a-SiO2 with a surface OH coverage of 4.1 per nm², reaction O-H* + MoOF4 → O-MoF4(OH)*, 1.45 nm² cell, gas at 10 Pa
functional: transition-state theory on rev-vdW-DF2//r²SCAN+rVV10
remark: this method missed its lab check on sticking probabilities; one patch of a glass that a learned potential made; the product can fall back, so it assumes a further step that takes 1 s; the slab has a lower form; with estimated vibrations
log10(r_net / s⁻¹) per site at 150 °C, competing reactions neglected: -10.6
log10(r_net / s⁻¹) per site at 250 °C, competing reactions neglected: -11.2
log10(r_net / s⁻¹) per site at 350 °C, competing reactions neglected: -11.7
log10(r_net / s⁻¹) per site at 450 °C, competing reactions neglected: -12.0